First-principles data

When monoclinic ZrO2, space group P21/c, with Sr on 3.12% and Ta on 6.25% of cation sites (cell and ions relaxed to zero stress, single Zr29Ta2SrO64 SQS cell) is calculated with r2SCAN+rVV10, the monoclinic β angle is 99.0 deg and the average volume per cation is 35.07 Å^3.

We ran harmonic transition-state theory on rev-vdW-DF2 on the surface reaction SiHCH2CHCH2_ads → SiCH2CHCH2_ads + H_ads on CoSi(100), Co/Si termination (remark: this method missed its lab check on barriers) and found that its log10(k1/s⁻¹), forward step, T = 200 °C is 10.4, its log10(k1/s⁻¹), forward step, T = 300 °C is 10.9, its log10(k1/s⁻¹), forward step, T = 400 °C is 11.3 and its log10 of the reverse reaction rate per site in s⁻¹ at unit coverages and 300 °C is 12.9.

We ran DFT (PBEsol) on a TiN-electrode MIM stack, TiN(001)/a-HfO2/TiN(001) (interface index 2) (remark: one small model of the interface; the same calculation in HSE06 failed its lab check on electron barriers) and found that its hole Schottky barrier height at the metal/oxide interface is 3.23 eV.

We ran r2SCAN+rVV10 on an O atom (in CO; bonded to C) of reacted CO2 (split into O (on Al and Ni) and CO (on Ni)) on clean (110) surface of NiAl (θ = 1.08 nm⁻²) (remark: other products may be lower) and found that its O-C bond distance is 1.15 Å and its Δz above the uppermost heavy atom of the adsorbate-free surface is 2.9 Å.

We ran PBE0-D3(BJ) on the gas-phase reaction Be(NEtMe)2 → Be(NHMe)(NEtMe) + C2H4 (remark: not checked against measurements) and found that its ΔH_298K for the reaction is 96.8 kJ mol⁻¹ and its reaction entropy ΔSr (298 K, 1 bar) is 174 J/(mol K).

When the reaction cyclo[CH(O)CHCHCHCHCH]* → C6H6* + O* on Ru(10-15) is calculated with harmonic transition-state theory on r2SCAN+rVV10//rev-vdW-DF2 (remark: the same calculation in rev-vdW-DF2 missed its lab check on barriers), the log10(k1/s⁻¹), forward step, T = 200 °C is 6.9, the log10(k1/s⁻¹), forward step, T = 300 °C is 8.1, the log10(k1/s⁻¹), forward step, T = 400 °C is 8.9 and the log10 of the reverse reaction rate per site in s⁻¹ at unit coverages and 300 °C is -5.9.

We ran rev-vdW-DF2//r2SCAN+rVV10 on the reaction O-H* + BuCN → O-(BuCN·H)* (BuCN = pentanenitrile) on a-HfO2 with a surface OH coverage of 6.7 per nm² (1.19 nm² supercell) (remark: r2SCAN+rVV10 missed its lab check on barriers; one patch of a glass that a learned potential made) and found that its reaction barrier from the adsorbed state is 1.32 eV and its saddle-point energy relative to the isolated reactants is 0.36 eV.

When wz-AlN with a cation-site La concentration of 16.7% (cell and ions relaxed to zero stress, one Al40La8N48 SQS cell, single ferroelectric domain) is calculated with DFT-LDA (remark: not checked against measurements), the piezoelectric stress constant e33 is 1.38 C m⁻², the piezoelectric stress constant e31 is -0.66 C m⁻², the piezoelectric stress constant e15 is -0.63 C m⁻² and the effective piezoelectric stress coefficient e31,f of a clamped film is -1.17 C m⁻².

When a 3-atom ruthenium nucleus on the clean monoclinic ZrO2(-111) surface (adsorbed without reacting with the surface) is calculated with r2SCAN+rVV10 (remark: this method missed its lab check; its magnetic state differs between methods; the flat form isn't level), the energy of the heaped or upright form less the flat-lying form is -0.04 eV.

We ran r2SCAN meta-GGA on a Zn atom (bonded to 4 O; 3.41 Å from the defect) at an O vacancy (charge +2; the missing O was bonded to 4 In; nearest metals In at 2.1 Å, In at 2.4 Å, In at 2.6 Å, In at 2.6 Å and Zn at 3.4 Å) in amorphous 10:1:1 indium-gallium-zinc oxide (remark: not checked against measurements; a learned potential made the glass; without the cell's charged background, about 0.2 eV higher per unit of positive charge; with the core hole its sign may differ) and found that its initial-state chemical shift of the Zn 1s binding energy from its mean in the defect-free film is 0.71 eV and its initial-state zinc 1s core-electron binding energy minus that of the same atom without the defect is 0.43 eV.

When the (H_i + Ag_Zn) complex in wurtzite zinc(II) oxide (charge 0, Cs symmetry, local vibrational mode: the 2nd highest of 4, a bend or wag of H across its bond to O) is calculated with r2SCAN meta-GGA, the kinetic energy distribution (KED) fraction for the H atom in the defect is 0.91, the normalized kinetic energy distribution (KED) weight in the mode for a neighboring O atom 0.98 Å away from the defect's H is 0.06 and the angle between the c axis and the displacement of the defect H atom is 16 deg.

When Al(CH3)2BrCl* on γ-TiAl(110) with Al termination is calculated with rev-vdW-DF2, the shortest Br-Al distance (adsorbate Br, surface Al) is 2.58 Å, the shortest Cl-Al distance (adsorbate Cl, surface Al) is 2.41 Å, the Al-Br bond length of the adsorbed species is 2.49 Å, the longest Al-C bond length in the adsorbate is 1.96 Å and the Al-Cl bond length of the adsorbed species is 2.32 Å.